formula & space group & functional & lowest optical phonon at the zone centre (negative if imaginary) [cm⁻¹] \\
\hline
Ca$_{2}$ZnO$_{3}$ & P$\bar{3}$m1 & PBEsol+D3(BJ) & 120.4 \\